Calculated properties

[r2SCAN+rVV10] clean Mo(110), band of the symmetric Mo-F stretch of F bonded to three Mo (one mode per cell) at the reacting site after the step WF6 → WF5* + F*, 1.1 nm² cell (remark: such values missed their lab check in r2SCAN+rVV10; the product may have lower forms): harmonic vibrational wavenumber ν̃ = 412 cm-1
[rev-vdW-DF2] a-InGaZnO₄ (6.9 OH/nm²), band of the Ga-F stretch of F bonded to Ga and W (mixed with the W-O stretch of OH bonded to Ga and W; one mode per cell) at the reacting site before the step O-WF5* + H2O → O-WF4(OH)* + HF (earlier: WF6 binds at O-H and loses F as HF), 1.2 nm² cell (remark: such values missed their lab check in r2SCAN+rVV10; one small patch, and a learned potential made the glass): harmonic vibrational wavenumber ν̃ = 442 cm-1
[rev-vdW-DF2] α-cristobalite SiO₂(101) slab bearing 4.9 single silanols (≡Si-OH) per square nanometer of surface, band of the bend of OH bonded to Si (mixed with the Si-O stretch of OH bonded to Si; motion of the slab's own bonds; the 2nd highest in wavenumber of 3 such; one mode per cell) at the reacting site before the step Hf-O-H* + HfCl4 → Hf-O-HfCl3* + HCl (earlier: HfCl4 binds at O-H and loses Cl as HCl, then H2O replaces the grafted group's Cl with OH, releasing HCl (three times)), 1.6 nm² cell (remark: such values missed their lab check in r2SCAN+rVV10): harmonic vibrational wavenumber ν̃ = 977 cm-1
[rev-vdW-DF2] AlN(10-10), with one NH2 on each top Al and one H on each top N, band of the bend of NH bonded to three Al (the 3rd highest in wavenumber of 4 such; one mode per cell) at the reacting site after the step N-H* + HfCl4 → N-HfCl3* + HCl, 0.9 nm² cell (remark: the product may have lower forms): harmonic vibrational wavenumber ν̃ = 943 cm-1
[DFT (r2SCAN)] wurtzite ZnO in P63mc, Ga on Zn's site next to N on O's site, charge 0, Cs symmetry, local vibrational mode: the 2nd highest of 4 (remark: its lab check passed, but had no case like this; may lie within the host's longitudinal optical band): ω_harm = 612 cm-1, harmonic vibrational frequency with the defect's ¹⁴N replaced by ¹⁵N = 596 cm-1
[DFT (PBEsol)] diamond-cubic Ge in Fd3̄m, #227, Mg on a lattice site, at the measured lattice, charge -2, Td symmetry, local vibrational mode: the only one, 3-fold degenerate (remark: the cell may be too small): harmonic frequency calculated in the 64-atom host supercell with one k-point = 365 cm-1
[r2SCAN+rVV10] Si(110) with adsorbed H covering the rest of the surface, band of the antisymmetric deformation of GeH3 bonded to Si (4 modes per cell) at the reacting site after the step Ge2H6(g) → GeH3* + GeH3* (at two top atoms that face each other across a trough (bare Si and bare Si)), 1.3 nm² cell (remark: the product may have lower forms): harmonic vibrational frequency (intensity-weighted average) = 875 cm-1, harmonic vibrational frequency upon H-to-D isotopic substitution = 622 cm-1
[PBEsol at r2SCAN's lattice] hexagonal GaN, defect pair of B replacing Ga and a F interstitial defect, charge -1, C3v symmetry, local vibrational mode: the 2nd highest of 7: ω_harm = 804 cm-1
[DFT (r2SCAN)] 2H-WSe2 in P63/mmc, P on Se's site next to a vacancy of Se, 2H polytype, at the measured lattice, charge -1, C1 symmetry, local vibrational mode: the 3rd highest of 3 (remark: may lie within the host's longitudinal optical band): ω_harm = 321 cm-1
[DFT (r2SCAN)] cubic InP in F4̄3m, #216, defect pair of O replacing P and Si replacing In, charge 0, Cs symmetry, local vibrational mode: the 4th highest of 8 (remark: may lie within the host's longitudinal optical band): ω_harm = 358 cm-1, harmonic LVM frequency with the defect's ¹⁶O replaced by ¹⁸O = 356 cm-1, harmonic vibrational frequency with silicon-30 substituted for the defect's silicon-28 atom = 355 cm-1
[DFT (PBEsol)] bare (0001) facet of β-phase Si₃N₄, band of the rock of CH3 bonded to Si (the 2nd highest in wavenumber of 3 such; 3 modes per cell) at the reacting site after the step SiMe3(NMe2) → SiMe3* + NMe2*, 1.5 nm² cell (remark: such values missed their lab check in r2SCAN+rVV10; the product may have lower forms): harmonic vibrational frequency (intensity-weighted average) = 781 cm-1
[DFT (PBEsol)] Ru(0001), with a quarter layer of O in hcp hollows (2×2), band of the C-H stretch of CH3 bonded to C (the lower in wavenumber of 2 such; one mode per cell) at the reacting site after the step ZnEt2 → ZnEt* + Et*, 1.0 nm² cell (remark: such values missed their lab check in r2SCAN+rVV10; the product may have lower forms): harmonic vibrational wavenumber ν̃ = 2429 cm-1